Simulation summary

When In–P bond oxidation in In(OH)₂(H₂O)-PH₂ (InP cluster model) by aqueous H₂O₂ (3 further explicit waters, etchant at 1 mol/L, multistep oxidation) is calculated with PBE0-D3(BJ)/SMD//B3LYP-D4 (remark: this method missed its lab check; in ωB97M-V/SMD it lies below a neighboring minimum, so is no barrier from that side; includes the metal's uptake of water; the metal may hold too few waters), the ΔG(TS2, 2 H transfers) vs. separated reactants at 25 °C is -301.2 kJ mol⁻¹. We ran r2SCAN on r2SCAN+rVV10 geometries on a surface Hf atom (bonded to 6 O, and to O of the adsorbate; 1.6 Å below the adsorbate-free surface's top heavy atom; one of 3 alike) beside intact adsorbed Mo(CO)6 on monoclinic HfO₂(1̄11) hydroxylated to 2.3 bridged and 2.3 terminal OH groups/nm² (coverage 0.76 per nm²) (remark: a bond of the surface opens) and found that its atoms-in-molecules (AIM) charge on Hf in the ground state is 2.66 e, its final-state partial charge on Hf from Bader analysis, including the charge of the core hole is 2.78 e and its spread of initial-state Hf 4f7/2 binding-energy shifts over like sites (maximum minus minimum) is 0.15 eV. We ran PBE0-D3(BJ) on r2SCAN+rVV10 geometries on the reaction Zr-O + H2O → Zr-OH + H-O of one molecule with one Zr-O bond in amorphous phase of Zr₂Al₂O₇ (at one 2.18 Å bond picked for a low transition state, with the attacked Zr bonded to 6 O, and the leaving O to 3 Zr at angles of 104° and 133° to the bond) (remark: a learned potential made the glass; the attacked bond doesn't fully break; a higher saddle may lie on the way) and found that its calculated gamma-point energy gap of the simulation cell at the TS geometry is 5.90 eV. We ran r2SCAN+rVV10 on initially bare W(110), after adsorbing 21.2 F per nm² (0.85 nm² cell) (remark: a rebuilt layer, which a real surface needn't reach) and found that its back bonds broken per computational cell is 6. When a single Ir adatom at a B step (with a triangular microfacet), with W in every second site of its edge, of Ir(111) is calculated with transition-state theory on PBEsol with r2SCAN+rVV10's prefactor (remark: the same calculation in r2SCAN+rVV10 missed its lab check on barriers; the added element's arrangement is assumed), the per-path rate constant for adatom hopping on the terrace at 25 °C is 1000 s⁻¹, the per-path rate constant for adatom hopping on the terrace at 100 °C is 80000 s⁻¹, the per-path rate constant for adatom hopping on the terrace at 250 °C is 1.2e+07 s⁻¹ and the per-path rate constant for adatom hopping on the terrace at 400 °C is 1.8e+08 s⁻¹. When the C self-interstitial in 3C-carborundum in F4̄3m, cubic (3C polytype, charge +1, spin 1/2, about D2 symmetry, nucleus: Si with 4 C at 1.88 to 1.90 Å, 3.49 Å from the atom with the most spin, mean of 4 alike) is calculated with r2SCAN on HSE06 geometries, the local spin population from Voronoi analysis is 0.000 electrons. When monoclinic (P21/c) HfO2 with Eu on 6.25% of the cation sites and compensating vacancies on 1.56% of the O sites (stress-free, one quasi-random Hf30Eu2O63 cell) is calculated with r2SCAN+rVV10, the mean BEC of Eu is 3.96 e, the mean BEC of Hf is 5.11 e and the mean BEC of O is -2.56 e. We ran r²SCAN on an O atom (bonded to 4 In; 3.89 Å from the defect) at an O vacancy holding two H (charge +2; as one H on metal and a hydroxyl; the missing O was bonded to 4 In; nearest metals In at 2.1 Å, In at 2.5 Å, In at 2.8 Å, In at 2.9 Å and In at 3.5 Å) in In₂O₃ (amorphous) (remark: such values missed their lab check; a learned potential made the glass) and found that its oxygen-17 quadrupolar coupling C_Q is 3.54 MHz and its electric-field-gradient (EFG) asymmetry η is 0.60.